Ta4N, amorphous phase, nspin = 1, connectivity from covalent radii with 0.45 Å tolerance on their sum
functional: r2SCAN
remark: a learned potential made the glass
mean N-Ta distance: 2.20 Å
mean Ta-Ta distance: 3.09 Å